First-principles data

formula; symmetry; system; method; remark; result
Hf3SSe3Te2; Cm, no. 8; -0.8% biaxial strain in the (100) plane; DFT (LDA); -; density of states within about 0.2 eV of the Fermi level 0.116 states/eV per atom
hcp Cu; P63/mmc; -; DFT (PBEsol); -; "density of states within about 0.2 eV of the Fermi level 0.324 states/eV per atom; mean Fermi velocity 9.607 10⁵ m/s"
Sr2CoGe; R3m; -; PBEsol+SOC; -; density of states within about 0.2 eV of the Fermi level 1.029 states/eV per atom
Cr4CoNiB4; Pmmm, no. 47; -; revTPSS; -; density of states within about 0.2 eV of the Fermi level 0.664 states/eV per atom
ordered Ba0.5Ca0.5Ta0.5Nb0.5O3; F-43m, no. 216; +1% uniaxial strain along [001]; DFT (PBEsol); -; "density of states within about 0.2 eV of the Fermi level 0.254 states/eV per atom; energy relative to the unstrained cell 1.284 meV/atom; uniaxial stress, positive in tension 3.222 GPa"
Fe4AlSi3; P4/mmm, no. 123; -; MS-PBEl; doubtful: the k-mesh, or the interpolation on it, may be too coarse; density of states within about 0.2 eV of the Fermi level 0.239 states/eV per atom
ZrRuOsAl; F-43m; -; DFT (LDA); -; "density of states within about 0.2 eV of the Fermi level 0.799 states/eV per atom; mean Fermi velocity 3.933 10⁵ m/s"
Hf5Mn4Cu; P4/mmm, no. 123; -; SOGGA; -; "density of states within about 0.2 eV of the Fermi level 1.126 states/eV per atom; spin polarisation near the Fermi level -35.62 %; largest spin moment on one atom 2.136 μB"
Nb8Re; I4/mmm; at 4 GPa; GAM; -; density of states within about 0.2 eV of the Fermi level 1.148 states/eV per atom
YSc4Pt5; P4/mmm, no. 123; -; hybrid DFT (HSE06); doubtful; density of states within about 0.2 eV of the Fermi level 0.326 states/eV per atom
CuSiS2Se; C2/m, no. 12; -; r²SCAN+rVV10; -; density of states within about 0.2 eV of the Fermi level 0.599 states/eV per atom
ErB2C; Pmma; -; PBEsol+U; -; "density of states within about 0.2 eV of the Fermi level 0.263 states/eV per atom; spin polarisation near the Fermi level -7.07 %; largest spin moment on one atom 2.946 μB"